Simulation summary

r2SCAN+rVV10 run on (101) surface of α-cristobalite SiO2 with 4.9 Q³ silanols/nm², band of the Hf-O stretch of OH bonded to Hf (mixed with the Zr-O stretch of O bonded to Hf and Zr; one mode per cell) at the reacting site after the step Hf-O-H* + ZrCl4 → Hf-O-ZrCl3* + HCl (earlier: HfCl4 binds at O-H and loses Cl as HCl, then H2O replaces the grafted group's Cl with OH, releasing HCl (three times)), 1.6 nm² surface cell (remark: the product may have lower forms; less sure, as it couples to atoms that were held) finished: relative contribution of the named vibration to the band = 58 %